Zr₂Al₂O₇ with an amorphous structure, reaction Al-O + H2O → Al-OH + H-O of one molecule with one Al-O bond, at one 2.08 Å bond picked as typical, with the attacked Al bonded to 5 O, and the leaving O to 2 Al and 2 Zr at angles of 91°, 94° and 109° to the bond, in the product | r²SCAN+rVV10 (remark: a learned potential made the glass; other bonds change too) | Bader charge of the attacked Al 2.49 e | Bader charge of the leaving O -1.40 e | Bader charge of the molecule's O -1.47 e | Bader charge of the transferred H 0.60 e
Al₂O₃ with an amorphous structure, reaction Al-O + CH3OH → Al-OCH3 + H-O of one molecule with one Al-O bond, at one 1.91 Å bond picked as typical, with the attacked Al bonded to 5 O, and the leaving O to 4 Al at angles of 91°, 92° and 156° to the bond, at the transition state | r²SCAN+rVV10 (remark: a learned potential made the glass; other bonds change too; the attacked bond doesn't fully break) | Bader charge of the attacked Al 2.51 e | Bader charge of the leaving O -1.58 e | Bader charge of the molecule's O -1.34 e | Bader charge of the transferred H 0.62 e
amorphous MgAl2O4, reaction Al-O + H2O → Al-OH + H-O of one molecule with one Al-O bond, at one 1.91 Å bond picked as typical, with the attacked Al bonded to 6 O, and the leaving O to 3 Al and 1 Mg at angles of 91°, 95° and 166° to the bond, in the product | r²SCAN+rVV10 (remark: a learned potential made the glass; other bonds change too) | Bader charge of the attacked Al 2.51 e | Bader charge of the leaving O -1.45 e | Bader charge of the molecule's O -1.51 e | Bader charge of the transferred H 0.59 e
HfAl₂O₅ with an amorphous structure, reaction Al-O + HF → Al-F + H-O of one molecule with one Al-O bond, at one 1.8 Å bond picked for a low transition state, with the attacked Al bonded to 4 O, and the leaving O to 3 Al at angles of 120° and 131° to the bond, in the product | r²SCAN+rVV10 (remark: a learned potential made the glass; other bonds change too; the molecule falls apart with no barrier) | Bader charge of the attacked Al 2.52 e | Bader charge of the leaving O -1.53 e | Bader charge of the molecule's F -0.90 e | Bader charge of the transferred H 0.65 e
Al₃O₃N with an amorphous structure, reaction Al-N + H2O → Al-OH + H-N of one molecule with one Al-N bond, at one 1.87 Å bond picked for a low transition state, with the attacked Al bonded to 3 O and 1 N, and the leaving N to 4 Al at angles of 87°, 116° and 129° to the bond, with the molecule beside it, before it reacts | r²SCAN+rVV10 (remark: a learned potential made the glass; other bonds change too) | Bader charge of the attacked Al 2.46 e | Bader charge of the leaving N -2.35 e | Bader charge of the molecule's O -1.35 e | Bader charge of the transferred H 0.66 e
AlN with an amorphous structure, reaction Al-N + NH3 → Al-NH2 + H-N of one molecule with one Al-N bond, at one 1.86 Å bond picked for a low product, with the attacked Al bonded to 4 N, and the leaving N to 4 Al at angles of 94°, 101° and 139° to the bond, at the transition state | r²SCAN+rVV10 (remark: a learned potential made the glass; other bonds change too; the attacked bond doesn't fully break) | Bader charge of the attacked Al 2.41 e | Bader charge of the leaving N -2.25 e | Bader charge of the molecule's N -1.60 e | Bader charge of the transferred H 0.46 e
amorphous Al2SiO5, reaction Al-O + HF → Al-F + H-O of one molecule with one Al-O bond, at one 1.72 Å bond picked for a low transition state, with the attacked Al bonded to 4 O, and the leaving O to 1 Si and 1 Al at an angle of 121° to the bond, in the product | r²SCAN+rVV10 (remark: a learned potential made the glass; other bonds change too; the attacked bond doesn't fully break) | Bader charge of the attacked Al 2.52 e | Bader charge of the leaving O -1.55 e | Bader charge of the molecule's F -0.90 e | Bader charge of the transferred H 0.69 e